DFT results

Within r²SCAN, KAuF6 in R-3 is found to have a calculated VBM–CBM gap of 2.78 eV.
Within r²SCAN, Li₈O₁₀P₂ in C2/m, no. 12 is found to have a calculated VBM–CBM gap of 4.34 eV.
Within HSE, Os₆Mg₁₅Sb₂H₃₆ in Imm2, no. 44 is found to have a calculated VBM–CBM gap of 2.82 eV.
Within r²SCAN, Dy₃Y₂Pd₂Pb intermetallic in I-42m, no. 121 (remark: 4f levels left out) is found to have a calculated VBM–CBM gap of 0.00 eV.
Within r²SCAN, zirconium nitride (Zr₈N₅) in P-4m2, no. 115 is found to have a calculated VBM–CBM gap of 0.00 eV.
Within r²SCAN, MgNiGa2 in Cmcm is found to have a calculated VBM–CBM gap of 0.00 eV.
In experiments on CrO2H (phase not stated), the optical gap is 3.0 eV (n-type inner layer of passive film on Cr, pH 8.5 buffer, photocurrent spectroscopy). Within r²SCAN+U+rVV10, γ-CrO₂H in Cmc2₁, no. 36 is found to have a calculated VBM–CBM gap of 2.64 eV.
Within HSE, Li2Ca3S4 in C2/c is found to have a calculated VBM–CBM gap of 4.43 eV.
Within GGA-PBE, BaYPb intermetallic in P4/nmm, no. 129 is found to have a calculated VBM–CBM gap of 0.00 eV.
NiCaSiH in Pnma, no. 62 was studied in r²SCAN+rVV10, where its calculated VBM–CBM gap equals 0.00 eV.
sodium mercury cadmium bromide (Na₈HgCd₃Br₁₆) in Pm, no. 6 was studied in r²SCAN+rVV10, where its calculated VBM–CBM gap equals 2.30 eV.
Li3InO3 in R-3 was studied in an optimally tuned hybrid with spin-orbit coupling, where its calculated VBM–CBM gap equals 5.84 eV.
NaPF₆ in Fm-3m, no. 225 was studied in r²SCAN, where its calculated VBM–CBM gap equals 8.40 eV.
Measurements on AlAs (F-43m) find a band gap of 2.17 eV (298 K). Within DD-r²SCANH with spin-orbit coupling, wurtzite AlAs in P63mc is found to have a calculated VBM–CBM gap of 2.58 eV.
Tm₅Pd₂Tl intermetallic in I4/mcm, no. 140 was studied in r²SCAN (remark: 4f levels left out), where its calculated VBM–CBM gap equals 0.00 eV.
Within HSE, RuCaSiH in P4/nmm, no. 129 is found to have a calculated VBM–CBM gap of 0.00 eV.